Formula & Space group & Case & Functional & Integrated spin magnetization in the atom's Voronoi volume [electrons] \\
\hline
diamond cubic Si & Fd$\bar{3}$m & C-H pair ($\mathrm{C_{i}}$–$\mathrm{H_{i}}$), charge 0, spin 1/2, about C1 symmetry, nucleus: Si with 4 Si at 2.36 to 2.43 Å, 5.69 Å from the atom with the most spin & r2SCAN on HSE06 geometries & 0.047 \\
4H-SiC & - & Mn incorporated on the Si sublattice ($\mathrm{Mn_{Si}}$), 4H polytype, charge -1, spin 2, on the quasi-cubic site of Si, about Cs symmetry, nucleus: Si with 4 C at 1.83 to 1.90 Å, 3.09 Å from the atom with the most spin, mean of 2 alike, the higher in isotropic coupling's size of 2 such & DD-PBE0 on HSE06 geometries & 0.024 \\